Relaxed structures from a DFT study of N on O's site near the interface of SiO2 on the polar faces of GaN

They can include metastable forms and reference structures, such as a clean host or a free molecule. Learned potentials proposed many of the starting structures, and made any amorphous part.

A periodic cell (Ga158H12N151O145Si66, net moment 1 μB), relaxed in HSE06:
532
Lattice="11.0371 11.4701 0 -11.9201 11.4701 0 0.483 -0.349 25.1699" pbc="T T T"
N -3.022 7.214 0.518
N -9.173 8.859 0.451
N 2.297 8.857 0.45
N -3.46 18.694 0.512
N -6.888 11.126 0.618
N 4.583 11.112 0.589
N -2.1 4.189 0.706
N 3.22 5.741 0.724
N 0.115 6.489 0.722
N -6.069 8.023 0.701
N 5.411 8.024 0.667
N -2.537 15.664 0.704
N 2.783 17.212 0.723
N -0.321 17.96 0.727
N -0.773 9.572 0.836
N -5.671 16.36 0.752
N 5.804 16.361 0.755
N -1.21 21.043 0.833
N -1.173 1.19 0.908
N 1.005 3.475 0.855
N -3.762 10.362 0.859
N 7.717 10.355 0.857
N -10.033 11.94 0.853
N 1.444 11.936 0.857
N -1.609 12.668 0.916
N -4.725 13.406 0.908
N 6.748 13.403 0.902
N 0.567 14.947 0.857
N -7.812 14.2 0.973
N 3.665 14.197 0.972
Ga -7.406 9.359 1.23
Ga 4.073 9.357 1.212
Ga -3.467 5.44 1.27
Ga 1.876 7.069 1.272
Ga -1.228 7.744 1.262
Ga -4.282 8.556 1.334
Ga 7.188 8.553 1.331
Ga -10.45 10.098 1.322
Ga 1.024 10.098 1.327
Ga 3.279 12.354 1.348
Ga -3.906 16.913 1.266
Ga 1.441 18.542 1.273
Ga -1.663 19.216 1.261
Ga -2.509 2.436 1.437
Ga 2.759 4.002 1.441
Ga -0.36 4.747 1.366
Ga 4.997 6.214 1.368
Ga -5.165 11.595 1.396
Ga 6.298 11.589 1.368
Ga -8.206 12.363 1.361
Ga -2.944 13.913 1.442
Ga 2.321 15.472 1.439
Ga -0.797 16.219 1.369
Ga 4.555 17.683 1.379
Ga 0.556 1.709 1.499
Ga -2.027 10.898 1.502
Ga 9.449 10.893 1.499
Ga 0.121 13.182 1.505
Ga -6.044 14.666 1.529
Ga 5.433 14.664 1.529
N -1.232 7.782 3.249
N -7.391 9.326 3.227
N 4.087 9.321 3.217
N -1.673 19.253 3.247
N -0.337 4.73 3.322
N -3.424 5.503 3.258
N 4.982 6.264 3.309
N 1.892 7.053 3.252
N -4.293 8.543 3.285
N 7.183 8.54 3.28
N 1.017 10.076 3.286
N 6.303 11.596 3.337
N -8.247 12.368 3.338
N 3.232 12.366 3.332
N -0.777 16.202 3.324
N -3.864 16.974 3.255
N 4.541 17.734 3.318
N 1.454 18.524 3.254
N 0.576 21.547 3.284
N 0.576 1.684 3.419
N 2.761 3.985 3.372
N -2.065 10.853 3.423
N 9.412 10.85 3.42
N -5.173 11.599 3.353
N 0.138 13.155 3.424
N -2.972 13.917 3.393
N 8.505 13.913 3.389
N -6.057 14.669 3.442
N 5.422 14.669 3.441
N 2.321 15.455 3.371
Ga 3.212 5.777 3.946
Ga 0.115 6.529 3.906
Ga -2.976 7.267 3.939
Ga -6.069 8.057 3.926
Ga 5.407 8.056 3.923
Ga -9.134 8.823 3.933
Ga 2.345 8.822 3.929
Ga -0.741 9.546 3.949
Ga -0.325 18 3.906
Ga -3.418 18.738 3.937
Ga -1.182 21.017 3.948
Ga -1.196 1.176 4.023
Ga 0.994 3.48 3.996
Ga -2.109 4.246 3.962
Ga -5.167 5.004 3.981
Ga -3.847 10.322 3.974
Ga 7.627 10.322 3.966
Ga -6.939 11.087 3.964
Ga 4.539 11.084 3.955
Ga -10.014 11.854 3.966
Ga 1.467 11.853 3.965
Ga -1.636 12.648 4.026
Ga -4.733 13.379 4.011
Ga 6.743 13.373 4.005
Ga -7.841 14.157 4.003
Ga 3.637 14.154 4
Ga 0.555 14.951 3.998
Ga -2.549 15.719 3.964
Ga -5.609 16.476 3.977
Ga 2.771 17.247 3.95
N 0.993 3.465 5.926
N -2.112 4.247 5.912
N 3.225 5.766 5.892
N 0.123 6.525 5.877
N -2.977 7.279 5.901
N -6.057 8.053 5.897
N 5.421 8.052 5.894
N -9.132 8.831 5.894
N 2.347 8.83 5.891
N -0.735 9.558 5.901
N -3.847 10.325 5.928
N 7.631 10.325 5.922
N -6.937 11.092 5.927
N 4.541 11.091 5.92
N -10.029 11.854 5.918
N 1.45 11.853 5.918
N -4.749 13.389 5.946
N 6.728 13.387 5.941
N 0.552 14.936 5.928
N -2.553 15.719 5.913
N -5.619 16.477 5.924
N 5.859 16.476 5.927
N 2.783 17.236 5.895
N -0.318 17.996 5.877
N -3.418 18.75 5.899
N -1.176 21.029 5.899
N -1.638 12.636 5.971
N 9.84 12.635 5.969
N -7.847 14.167 5.952
N 3.632 14.166 5.951
Ga -0.335 4.734 6.527
Ga 1.903 7.04 6.501
Ga -1.212 7.793 6.536
Ga -2.067 10.821 6.543
Ga 9.41 10.82 6.54
Ga -2.984 13.926 6.535
Ga 8.493 13.924 6.533
Ga -0.776 16.205 6.528
Ga 1.461 18.511 6.503
Ga -1.654 19.263 6.535
Ga 0.591 1.675 6.562
Ga 2.746 3.998 6.552
Ga -3.429 5.511 6.589
Ga 4.98 6.274 6.568
Ga -4.294 8.549 6.568
Ga 7.184 8.549 6.565
Ga -7.37 9.313 6.572
Ga 4.108 9.313 6.569
Ga 1.012 10.082 6.57
Ga -5.168 11.602 6.566
Ga 6.31 11.6 6.562
Ga -8.273 12.366 6.553
Ga 3.207 12.364 6.551
Ga 0.151 13.145 6.563
Ga -6.066 14.691 6.552
Ga 5.413 14.689 6.55
Ga 2.306 15.467 6.553
Ga -3.871 16.983 6.589
Ga 4.539 17.744 6.57
Ga 0.57 21.553 6.571
N 1.925 7.045 8.429
N 1.483 18.515 8.43
N 0.604 1.667 8.518
N 2.715 4.01 8.493
N -0.342 4.714 8.47
N 4.986 6.271 8.531
N -1.219 7.798 8.489
N -4.284 8.556 8.532
N 7.194 8.556 8.53
N -7.355 9.314 8.547
N 4.124 9.314 8.545
N 1.013 10.091 8.546
N -2.047 10.809 8.493
N 9.431 10.809 8.49
N -5.159 11.608 8.521
N 6.32 11.607 8.519
N -8.281 12.371 8.504
N 3.198 12.37 8.503
N 0.163 13.137 8.519
N -3.002 13.924 8.462
N 8.476 13.924 8.46
N -6.079 14.699 8.499
N 5.399 14.698 8.498
N 2.273 15.48 8.493
N -0.783 16.185 8.471
N 4.544 17.742 8.532
N -1.661 19.268 8.489
N 0.571 21.561 8.547
N -3.45 5.509 8.552
N -3.892 16.98 8.552
Ga 0.155 6.519 8.995
Ga -1.655 12.642 9.007
Ga 9.823 12.642 9.006
Ga -0.287 17.989 8.996
Ga -2.11 4.22 9.122
Ga 2.329 8.795 9.136
Ga -6.935 11.132 9.119
Ga 4.543 11.132 9.118
Ga -4.759 13.418 9.124
Ga 6.719 13.417 9.123
Ga -7.873 14.198 9.056
Ga 3.605 14.197 9.055
Ga -2.552 15.691 9.124
Ga 1.888 20.265 9.136
Ga 0.972 3.459 9.179
Ga 3.211 5.772 9.172
Ga -2.971 7.283 9.194
Ga -6.02 8.024 9.201
Ga 5.459 8.024 9.199
Ga -0.733 9.543 9.203
Ga -3.808 10.34 9.161
Ga 7.67 10.34 9.16
Ga -10.017 11.865 9.221
Ga 1.463 11.864 9.221
Ga 0.531 14.929 9.18
Ga -5.659 16.454 9.236
Ga 5.819 16.454 9.235
Ga 2.77 17.242 9.172
Ga -3.413 18.754 9.194
Ga -1.176 21.013 9.201
N 0.219 6.52 10.86
N -1.689 12.654 10.883
N 9.789 12.654 10.882
N -7.935 14.229 10.94
N 3.543 14.229 10.939
N -0.224 17.991 10.861
N -2.126 4.207 11.06
N 3.224 5.766 11.095
N 2.37 8.802 11.084
N -3.739 10.369 11.108
N 7.738 10.369 11.108
N -6.947 11.151 11.102
N 4.531 11.15 11.101
N -4.798 13.427 11.071
N 6.68 13.427 11.07
N -2.568 15.678 11.062
N 2.782 17.236 11.096
N 1.929 20.272 11.084
N 0.893 3.43 11.2
N -2.973 7.271 11.171
N -5.997 8.052 11.22
N 5.482 8.052 11.219
N -0.688 9.486 11.244
N 0.451 14.9 11.201
N -5.706 16.426 11.248
N 5.772 16.426 11.248
N -3.415 18.743 11.171
N -1.131 20.957 11.242
N -9.994 11.876 11.277
N 1.486 11.876 11.278
Ga -7.354 9.34 11.46
Ga 4.125 9.34 11.46
Ga -0.379 4.844 11.595
Ga -0.821 16.314 11.597
Ga 0.431 1.574 11.688
Ga -1.133 7.596 11.659
Ga -1.941 10.909 11.666
Ga 9.536 10.909 11.666
Ga -5.123 11.631 11.689
Ga 6.355 11.631 11.69
Ga -8.177 12.518 11.723
Ga 3.302 12.518 11.723
Ga -0.01 13.044 11.69
Ga -3.001 13.886 11.651
Ga 8.477 13.885 11.65
Ga -6.204 14.59 11.717
Ga 5.274 14.589 11.716
Ga -1.576 19.067 11.659
Ga 2.712 3.998 11.78
Ga -3.462 5.45 11.764
Ga 1.89 7 11.773
Ga 2.271 15.468 11.78
Ga -3.904 16.921 11.765
Ga 1.448 18.471 11.774
Ga -4.211 8.623 11.878
Ga 7.267 8.623 11.88
Ga 1.095 10.034 11.92
Ga 0.652 21.505 11.916
Ga 4.911 6.268 11.952
Ga 4.468 17.739 11.953
O -0.855 6.046 13.046
O -1.297 17.514 13.05
O -0.957 11.808 13.168
O 10.516 11.805 13.168
O -7.044 13.534 13.203
O 4.433 13.534 13.202
H 2.718 3.93 13.31
H 1.669 6.943 13.287
H 2.278 15.401 13.309
H 1.227 18.413 13.287
O -5.27 11.325 13.432
O 6.203 11.327 13.432
O -2.968 13.472 13.415
O 8.509 13.471 13.414
O -3.294 5.31 13.554
O -3.737 16.785 13.555
O -4.08 8.958 13.668
O 7.391 8.961 13.671
O -9.993 9.777 13.66
O 1.49 9.777 13.665
O 4.791 6.382 13.777
O 4.345 17.857 13.778
Si -1.875 5.581 14.237
Si -2.09 12.408 14.236
Si 9.386 12.407 14.236
Si -2.318 17.053 14.241
Si -4.402 10.376 14.388
Si 7.069 10.379 14.392
O -2.973 11.132 14.725
O 8.498 11.135 14.728
Si -6.966 13.9 14.808
Si 4.509 13.903 14.807
O 3.164 8.076 14.915
O -5.859 15.102 14.887
O 5.611 15.11 14.882
O 2.711 19.542 14.92
O -1.332 4.254 14.955
Si -9.095 9.492 14.951
Si 2.389 9.492 14.955
O -7.928 10.629 14.979
O 3.547 10.636 14.991
O -1.783 15.726 14.965
Si 3.933 6.67 15.114
Si 3.485 18.139 15.115
O 2.817 5.487 15.309
O -1.858 6.822 15.275
O -8.411 14.393 15.335
O 3.061 14.39 15.331
O 2.371 16.955 15.307
O -2.3 18.296 15.278
O -0.89 1.686 15.448
O -1.334 13.156 15.451
O 0.981 3.504 15.679
O -5.363 10.259 15.7
O 6.109 10.264 15.706
O -6.505 12.67 15.734
O 4.975 12.677 15.736
O 0.534 14.976 15.678
Si -0.585 3.207 15.925
Si 2.489 4.031 15.926
Si -1.031 14.678 15.929
Si 2.043 15.499 15.924
O -4.108 5.837 16.035
Si -6.734 11.081 15.979
Si 4.742 11.09 15.99
O -4.541 17.297 16.042
Si -5.14 15.774 16.175
Si 6.334 15.782 16.169
O 1.532 9.55 16.31
O 1.08 21.034 16.302
Si -2.958 6.936 16.441
Si -3.396 18.403 16.448
O -6.695 6.769 16.53
O 4.792 6.769 16.527
O -3.281 8.513 16.668
O 8.19 8.507 16.677
O -4.017 14.755 16.717
O 7.462 14.765 16.705
O -0.967 9.852 16.88
O -1.426 21.329 16.866
O -6.292 15.906 17.31
O 5.185 15.907 17.308
O -1.129 3.347 17.461
O 2.609 4.138 17.51
Si -2.448 9.636 17.504
Si 0.507 9.582 17.528
Si 9.02 9.639 17.504
O -7.216 10.801 17.495
O 4.257 10.822 17.508
O -1.57 14.812 17.467
O 2.167 15.603 17.508
Si 0.047 21.053 17.513
O -3.353 10.963 17.693
O 8.11 10.961 17.693
Si 5.279 5.93 17.851
O -2.363 6.458 17.866
Si 4.829 17.399 17.852
O -2.797 17.927 17.872
Si -2.655 3.2 18.042
Si -3.095 14.665 18.053
O 0.557 8.169 18.338
O 0.085 19.63 18.307
O -10.574 10.786 18.533
O 0.923 10.791 18.54
O -4.876 6.421 18.686
O 6.611 6.421 18.685
O -3.339 13.283 18.831
O 8.139 13.286 18.817
Si 2.758 4.867 18.922
O 4.071 5.822 18.911
Si 2.303 16.337 18.918
O 3.62 17.288 18.912
O -2.099 9.185 19.024
O 9.382 9.198 19.025
Si -7.021 11.278 19.029
Si 4.454 11.288 19.045
Si -3.893 11.779 19.001
Si 7.579 11.786 18.999
O -3.118 4.355 19.09
Si -3.343 5.962 19.06
O -3.554 15.824 19.098
Si -3.779 17.431 19.065
O 1.476 5.8 19.24
O -5.48 11.726 19.163
O 5.994 11.74 19.169
O 1.016 17.27 19.224
O -7.909 12.611 19.286
O 3.567 12.618 19.324
Si 1.008 7.296 19.63
Si 0.548 18.77 19.603
O 2.931 3.644 19.94
O 2.464 15.118 19.942
O -7.435 10.032 20.007
O 4.044 10.03 20.011
Si -10.713 11.327 20.06
Si 0.771 11.322 20.07
O 1.825 19.517 20.245
O 1.659 1.396 20.269
O 2.279 8.034 20.302
O -3.303 11.084 20.346
O 8.173 11.098 20.345
O 1.209 12.864 20.29
Si -8.778 13.558 20.28
Si 2.685 13.569 20.304
Si -2.034 10.094 20.369
Si 9.441 10.109 20.369
O -2.873 6.612 20.452
O -0.759 11.073 20.498
O 10.715 11.089 20.501
O -3.314 18.085 20.459
O -0.244 7.131 20.666
O -0.692 18.619 20.659
Si -8.596 9.37 20.941
Si 2.897 9.375 20.962
O -9.774 10.47 21.048
O 1.71 10.465 21.061
Si -1.711 7.356 21.301
Si -2.157 18.844 21.3
O -2.003 8.94 21.483
O -2.455 20.427 21.486
O -7.957 13.658 21.664
O 3.487 13.697 21.698
O 4.916 11.568 22.302
O -6.571 11.517 22.359
O -8.226 8.924 22.464
O 3.284 8.962 22.504
O -1.83 6.754 22.825
Si -7.093 12.955 22.813
Si 4.379 12.975 22.816
O -2.274 18.263 22.835
N 5.772 8.903 23.118
O -5.746 8.966 23.427
O 4.931 4.505 23.505
O 1.159 7.635 23.506
O 4.5 15.994 23.493
O -0.863 16.086 23.545
O 0.704 19.115 23.524
O -1.689 2.228 23.626
O -3.11 4.414 23.646
O -0.42 4.596 23.55
O 2.331 5.029 23.574
O -5.891 13.728 23.581
O -2.111 13.706 23.62
O 5.577 13.741 23.596
O -3.547 15.868 23.636
O 1.898 16.513 23.571
O 1.106 1.158 23.739
O 6.979 6.494 23.692
O -4.507 6.57 23.668
Ga 5.591 10.647 23.69
O 0.685 12.649 23.746
O 4.255 6.924 23.821
O -3.162 8.639 23.844
O 8.181 8.629 23.837
Si 2.304 8.699 23.803
O 9.882 10.624 23.839
Ga -5.874 10.705 23.796
O -1.57 10.65 23.849
O -4.13 11.226 23.827
O 7.32 11.22 23.838
O 3.825 18.405 23.827
Si 1.873 20.165 23.787
Ga 0.771 5.893 23.932
Si -2.953 7.055 23.949
O -9.807 10.194 23.881
O 1.642 10.191 23.888
Ga 0.336 17.369 23.937
O -8.234 12.521 23.952
O 3.261 12.488 23.956
Si -2.117 15.241 24.05
Ga -5.311 15.489 23.967
Ga 6.164 15.494 23.973
Si -3.41 18.517 23.952
Ga -0.637 0.87 24.105
Si -1.684 3.767 24.053
Si 3.774 5.386 24.1
Si 5.746 7.526 24.058
Si -5.742 7.566 24.103
Ga -1.058 12.359 24.112
Si 3.343 16.868 24.097
Si -3.035 10.17 24.263
Si 8.415 10.16 24.263
Si -9.606 11.744 24.265
Si 1.874 11.74 24.269
H 1.499 3.074 25.003
H -0.346 9.348 24.992
H 7.195 13.025 25.048
H 1.06 14.54 25.006
H -0.78 20.814 24.988
H -4.271 13.022 25.054
H -7.249 13.868 25.129
H 4.242 13.867 25.128
